| formula | space group | system | functional | unit cell dimension a [angstrom] | volumetric mass density [g cm⁻³] | avg. NN distance rNN [angstrom] | shortest Zn nearest-neighbour distance [angstrom] | first-shell Zn bond distance (max.) [angstrom] | volumetric strain [%] |
|---|---|---|---|---|---|---|---|---|---|
| zinc cadmium gallium oxide ZnCdGa4O8 | F-43m | at 10 GPa | DFT (PBEsol) | 8.362 | 6.641 | 1.970 | 1.974 | 1.974 | -4.883 |